Calculated properties

Q: What does TPSS give for Zr3ScIn2Al2 in I4mm (remark: doubtful: it includes the strain energy of another functional's geometry)?
A: The energy of mixing ΔE_mix (reference states: Zr2InAl and Sc2InAl, both in space group P4/mmm) is 9.406 meV/atom.